Simulation summary

interstitial hydrogen at the Σ = 5 (310)[001] symmetrical tilt grain boundary in fluorite-type CoSi2, one solute atom per 0.89 nm² / RPBE (remark: not checked against measurements) / segregation energy from an interstitial site in bulk CoSi2 (negative if bound) (most stable site): -0.70 eV
interstitial H at the coincidence interface of Si-terminated CoSi2(111) with β-Si3N4(0001), one solute atom per 0.49 nm², matched at 4:1 surface cells, rotated by 0°, Si3N4 strained by -1.2% and -1.2% / RPBE (remark: not checked against measurements; an idealized interface, with no sites tried inside the Si3N4) / segregation energy from an interstitial site in bulk CoSi2 (negative if bound) (most stable site): -1.31 eV